First-principles data

## cubic ErSb(100)/CaF2-type NiSi₂(110)
r2SCAN+rVV10 results
work of separation per unit area: 1.19 J m⁻²
minimum interfacial distance: 2.73 Å
V_CPD: -0.61 eV

## β-Li₃Sb(110)/cubic SrTiO₃(110)
r2SCAN+rVV10 results
work of separation per unit area: 1.44 J m⁻²
minimum interfacial distance: 1.84 Å
interface dipole: 0.53 eV

## P63/mmc Zr3Al3C5(0001) on Fm-3m ZrN(100)
r2SCAN+rVV10 results
work of separation per unit area: 1.85 J m⁻²
minimum interfacial distance: 2.15 Å
V_CPD: 2.22 eV

## t-ZrO₂(001)/cubic GaAs(100)
r2SCAN+rVV10 results
work of separation per unit area: 0.48 J m⁻²
minimum interfacial distance: 1.97 Å
interface dipole: -0.48 eV

## orthorhombic Sb₂Se₃(100)/tetragonal ZnGa₂Te₄(100)
r2SCAN+rVV10 results
work of separation per unit area: 0.22 J m⁻²
minimum interfacial distance: 3.34 Å
interface dipole: 0.25 eV

## rhombohedral MoB2-type MoB₂(101̄4) covered by TiAl(101)
r2SCAN+rVV10 results
remark: this method failed its lab check
interface separation energy: 3.77 J m⁻²
W_adh (upper limit 2 × metal surface energy): 3.77 J m⁻²
contact angle θ: 33 degrees

## hexagonal AuSn(101̄0)/tetragonal Ta₃B₂(111)
r2SCAN+rVV10 results
work of separation per unit area: 3.26 J m⁻²
minimum interfacial distance: 2.40 Å
V_CPD: -0.03 eV

## CoAl(110) on HfO2(−111) (baddeleyite structure)
r2SCAN+rVV10 results
remark: this method failed a lab check: a work of adhesion's change between two substrates
interface separation energy: 1.30 J m⁻²
W_adh (upper limit 2 × metal surface energy): 1.30 J m⁻²
contact angle θ: 121 degrees